- NbZr3O8 (Pmm2), neutral O vacancy (site 2 of 6), 24-atom cell, from the pure elements: PBE formation energy 5.6 eV
- Ca3PI3 (I4132, no. 214), neutral phosphorus vacancy, 28-atom supercell, elemental reference states: PBEsol formation energy 4.1 eV
- BiSb3STe5 (Cm), neutral Te vacancy (site 1 of 5), 30-atom cell, from the pure elements: PBE+D3 (remark: doubtful: it includes the strain energy of another functional's geometry) formation energy 1.4 eV
- 3R-molybdenum ditelluride, neutral molybdenum vacancy, 36-atom host supercell, Mo-rich regime: vdW-DF-cx (remark: doubtful: it includes the strain energy of another functional's geometry) formation energy 3.4 eV
- nevskite (bismuth monoselenide) (P-3m1, no. 164), neutral bismuth vacancy (site 3 of 3), 36-atom host supercell, Se-rich regime: revPBE+D3(BJ) formation energy 1.9 eV
- ZrTiBr3Cl3 (P31m, no. 157), neutral titanium self-interstitial, 24-atom supercell, elemental reference states: SevenNet-l3i5 (machine-learned potential) (remark: doubtful: it includes the strain energy of another functional's geometry) formation energy 0.8 eV
- SnSi5C6 (Cm, no. 8), neutral carbon vacancy (site 3 of 6), 36-atom supercell, elemental reference states: r2SCAN formation energy 4.8 eV
- Na6S2O8FCl (Fm-3m), neutral S vacancy, 36-atom cell, from the pure elements: PET-OMat-S (machine-learned potential) formation energy 14.3 eV
- ZrCuSiAs (P4/nmm, no. 129), neutral arsenic on the copper site, 32-atom supercell, elemental reference states: PBE (remark: doubtful: it includes the strain energy of another functional's geometry) formation energy 2.7 eV
- YSc3O6 (R3), neutral Sc vacancy (site 3 of 3), 40-atom cell, from the pure elements: PBE formation energy 12.8 eV
- In3P2As (P3m1, no. 156), neutral phosphorus on the arsenic site, 24-atom supercell, elemental reference states: MACE-MPA-0 (machine-learned potential) formation energy 0.0 eV
- Zr2HfSiO8 (Cmm2, no. 35), neutral zirconium vacancy (site 2 of 2), 24-atom supercell, elemental reference states: MACE-MPA-0 (machine-learned potential) formation energy 14.0 eV
- InAlGaN3 (Pmm2, no. 25), neutral indium vacancy (site 2 of 2), 24-atom supercell, elemental reference states: WC (remark: doubtful: it includes the strain energy of another functional's geometry) formation energy 6.0 eV
- rock-salt ZrN (Fm-3m), neutral Zr vacancy, 32-atom cell, Zr-rich: SevenNet-l3i5 (machine-learned potential) formation energy 3.1 eV
- ScBi2SbTe6 (Cm, no. 8), neutral tellurium vacancy (site 2 of 6), 30-atom supercell, elemental reference states: PBE+D3(BJ) (remark: doubtful) formation energy 1.9 eV
- ordered Ga0.5Al0.5N (P3m1, no. 156), neutral aluminum vacancy, 36-atom supercell, elemental reference states: LDA (remark: doubtful: it includes the strain energy of another functional's geometry) formation energy 9.5 eV
- In5AlAs6 (P3m1), neutral Al interstitial, 36-atom cell, from the pure elements: PBE (remark: doubtful: it includes the strain energy of another functional's geometry) formation energy 2.5 eV
- Ta2O5 (Pbam), neutral O vacancy (site 3 of 3), 28-atom cell, O-rich: PBEsol formation energy 6.4 eV
- Li2Fe2CS (P4mm, no. 99), neutral iron vacancy, 24-atom supercell, elemental reference states: r²SCAN+rVV10 (remark: doubtful: it includes the strain energy of another functional's geometry) formation energy -0.2 eV
- NaCl-type hafnium monocarbide, neutral carbon self-interstitial, 32-atom host supercell, C-rich regime: PBEsol formation energy 3.9 eV
- Mg6O5S (P2/m, no. 10), neutral oxygen vacancy (site 2 of 3), 24-atom supercell, elemental reference states: PBEsol formation energy 6.6 eV
- La4BiSb3 (Pm-3m, no. 221), neutral bismuth on the antimony site, 32-atom supercell, elemental reference states: PET-MAD-S 1.6 (machine-learned potential) formation energy 0.5 eV
- GeSi2 (C2/m, no. 12), neutral silicon on the germanium site, 36-atom host supercell, Ge-rich regime: PBE (remark: doubtful) formation energy 0.0 eV
- trigonal selenium, neutral interstitial copper, 27-atom supercell, elemental reference states: LDA (remark: doubtful: it includes the strain energy of another functional's geometry) formation energy 0.9 eV
- InGa3Al2P6 (R3), neutral Ga-on-P antisite (site 3 of 4), 24-atom cell, from the pure elements: PET-OMat-S (machine-learned potential) formation energy 2.5 eV
- WTiMo2Te8 (Cm, no. 8), neutral tungsten self-interstitial, 24-atom supercell, elemental reference states: PET-OMAD-S (machine-learned potential) (remark: doubtful: it includes the strain energy of another functional's geometry) formation energy 1.6 eV
- rhombohedral graphite (carbon), neutral interstitial oxygen, 32-atom supercell, elemental reference states: SevenNet-0 (machine-learned potential) (remark: doubtful: it includes the strain energy of another functional's geometry) formation energy 1.9 eV
- ZnI2O6 (P3, no. 143), neutral interstitial lithium, 27-atom supercell, elemental reference states: MACE-MPA-0+D3(BJ) (machine-learned potential) formation energy -3.4 eV
- PbSiC2 (P3m1, no. 156), neutral lead vacancy (site 2 of 3), 36-atom supercell, elemental reference states: PBE (remark: doubtful: it includes the strain energy of another functional's geometry) formation energy 3.1 eV
- ordered In0.5Ga0.5N (P3m1, no. 156), neutral interstitial hydrogen, 36-atom supercell, elemental reference states: PBE (remark: doubtful) formation energy 1.1 eV
- PbBi4Te7 (P-3m1, no. 164), neutral tellurium on the bismuth site (site 2 of 2), 36-atom supercell, elemental reference states: revPBE+D3(BJ) (remark: doubtful: it includes the strain energy of another functional's geometry) formation energy 1.5 eV
- ordered WS1.5Se0.5 (P3m1, no. 156), neutral tungsten vacancy (next to 6 S), 24-atom supercell at +1% equibiaxial strain parallel to (0001), pure elements as reservoirs: MACE-MPA-0+D3(BJ) (machine-learned potential) formation energy 4.6 eV